Simulation summary

DFT-HSE06 gives rhombohedral Rb2AgNp3O12 (R-3m) a theoretical smallest valence-to-conduction band separation at the same k-point of 2.61 eV, a theoretical band gap with SOC of 2.10 eV and a theoretical minimum direct band gap with spin-orbit coupling of 2.12 eV.